DFT results

LaZrCo (P4/nmm, tetragonal) by DFT-r2SCAN => 3d-projected electron count per Co site in the occupied bands 7.9, occupied Co 3d band center relative to the Fermi level -1.71 eV